DFT results

We ran BEEF-vdW on Hf2Mo in P-3m1 (remark: without LO-TO splitting) and found that its highest phonon wavenumber at q = 0 (without LO–TO splitting) is 167 1/cm.